crystal; symmetry; method; result
monoclinic BaGa2O6Ti; #15; r2SCAN; "electron DOS effective mass 0.70 m0; CB effective density of states at room temperature 1.5e+19 cm^-3; splitting between the lowest and second-lowest conduction bands 0.88 eV; hole mass 5.1 m0; m_dh* 5.1 m0; valence-band effective DOS at room temperature 2.9e+20 cm^-3"
C18H32Cl2CoN12O4; P-1; r2SCAN+rVV10; "electron DOS effective mass 14 m0; CB effective density of states at room temperature 1.3e+21 cm^-3; energy of the next same-spin conduction band above the lowest conduction band 1.38 eV; energy offset to the CBM of the other spin channel 1.38 eV; m_dh* 13 m0; valence-band effective DOS at room temperature 1.2e+21 cm^-3"
tetragonal KNpO4Sr; #107; r2SCAN; "electron DOS effective mass 4.0 m0; CB effective density of states at room temperature 2e+20 cm^-3; energy of the next same-spin conduction band above the lowest conduction band 0.06 eV; energy offset to the CBM of the other spin channel 0.41 eV; hole mass 2.7 m0; m_dh* 2.6 m0"
tetragonal potassium zinc pyrophosphate; #136; r2SCAN; "electron DOS effective mass 0.51 m0; CB effective density of states at room temperature 9.2e+18 cm^-3; splitting between the lowest and second-lowest conduction bands 0.78 eV; hole mass 3.6 m0; m_dh* 3.5 m0; valence-band effective DOS at room temperature 1.6e+20 cm^-3"
CsSi; I41/acd; r2SCAN; "electron DOS effective mass 1.1 m0; CB effective density of states at room temperature 3e+19 cm^-3; splitting between the lowest and second-lowest conduction bands 0.00 eV; hole mass 2.3 m0; m_dh* 1.9 m0; valence-band effective DOS at room temperature 6.5e+19 cm^-3"
monoclinic NiO10P2Ti2; #14; r2SCAN+U; "electron DOS effective mass 15 m0; CB effective density of states at room temperature 1.5e+21 cm^-3; energy of the next same-spin conduction band above the lowest conduction band 0.00 eV; energy offset to the CBM of the other spin channel 0.02 eV; hole mass 4.8 m0; m_dh* 2.5 m0"
rhombohedral CuCmO2; #166; r2SCAN; "electron DOS effective mass 0.74 m0; CB effective density of states at room temperature 1.6e+19 cm^-3; energy of the next same-spin conduction band above the lowest conduction band 0.36 eV; hole mass 3.9 m0; m_dh* 11 m0; valence-band effective DOS at room temperature 8.8e+20 cm^-3"
monoclinic AgBa2BiO6; #12; r2SCAN; "electron DOS effective mass 2.5 m0; CB effective density of states at room temperature 9.9e+19 cm^-3; splitting between the lowest and second-lowest conduction bands 2.61 eV; hole mass 1.8 m0; m_dh* 2.5 m0; valence-band effective DOS at room temperature 9.9e+19 cm^-3"